1. NiAl [Pm-3m], interstitial O, most stable site without zero-point energy, O next to 2 Al and 2 Ni: r2SCAN meta-GGA shortest O-Al interatomic distance 1.77 Å, shortest O-Ni interatomic distance 1.92 Å, distance between the O atom and the closest Ni site of the perfect lattice 1.60 Å
2. O vacancy near the interface of HfO2/SiO2 on Si(110), 0.5 Å into the amorphous SiO2 from interface 1, the upper (110) face of Si against SiO2, total charge 0, reaction: Si-Si + H2 → Si-H + H-Si: HISS + transition-state theory with a kT/h prefactor (remark: one path at one site in one model; not checked against measurements) log10 of the ZPE-corrected forward rate constant in s⁻¹ at 125 °C -4.3, log10 of the ZPE-corrected forward rate constant in s⁻¹ at 400 °C 2.9, log10 of the ZPE-corrected reverse rate constant in s⁻¹ at 125 °C -13.4, log10 of the ZPE-corrected reverse rate constant in s⁻¹ at 400 °C -2.4
3. initially bare α-Al2O3(0001), after replacing 7.3 O per nm² by 2 Cl each, 1.37 nm² cell: r2SCAN+rVV10 (remark: a rebuilt layer, which a real surface needn't reach) mean q_Bader(Al) before modification, lifted surface Al bonded to 4 added Cl atoms 2.57 e, average Bader charge after modification on lifted surface Al bonded to 4 added Cl 2.47 e
4. 4H-CSi, Mn at the Si position, 4H polytype, charge 0, spin 3/2, on the hexagonal site of Si, about C3v symmetry, nucleus: C with 4 Si at 1.88 to 1.89 Å, 4.77 Å from the atom with the most spin, mean of 3 alike: r2SCAN on HSE06 geometries (remark: may be spin-contaminated; in a test radical the isotropic part was over 25% off the all-electron value) ¹³C isotropic hyperfine parameter a_iso 2.83 MHz, dipolar ¹³C hyperfine coupling constant T (A∥ = a_iso + 2T) 0.32 MHz
5. OH-terminated α-cristobalite SiO2(101) bearing 4.9 single Si–OH groups per square nanometer, C atom (bonded to 3 H and C; one of 8 alike) of intact adsorbed Hf(OiPr)4, coverage = 0.61/nm2: PBEsol ΔSCF on r2SCAN+rVV10 geometries (remark: not checked against measurements; at best metastable, as a reacted form is lower) core-level C 1s binding-energy shift (relative to C bonded to 3 H and C in gaseous Hf(OiPr)4) -0.23 eV
6. clean (110) facet of W, tris(dimethylamino)silane adsorbed on a full inhibitor layer of aniline (bound by aniline → C6H6N* + ½ H2; 2.0 per nm²), A = 1.48 nm² per cell: transition-state theory on rev-vdW-DF2//r2SCAN+rVV10 (remark: not checked against measurements; its electronic state is in doubt; with estimated vibrations) activation energy of non-dissociative desorption at 250 °C (Arrhenius) 0.73 eV, lg(k_des/s⁻¹), molecular desorption, T = 150 °C 9.6, lg(k_des/s⁻¹), molecular desorption, T = 250 °C 11.3, lg(k_des/s⁻¹), molecular desorption, T = 350 °C 12.4
7. electron-impact fragmentation of NbFCl2 gas into the cation NbFCl⁺ and the atomic anion Cl⁻: PBE0-D3(BJ)//ωB97X-D3(BJ) (remark: not checked against measurements) thermochemical onset at 0 K 8.97 eV
8. InGaZnO4 (amorphous, low density, 5.24 g/cm³), O atom (bonded to 1 In and 2 Zn at 1.87 to 2.09 Å), pristine structure from quench run 1: LAK on r2SCAN geometries (remark: such values missed their lab check; a learned potential made the glass) ¹⁷O quadrupole coupling constant (C_Q) 4.87 MHz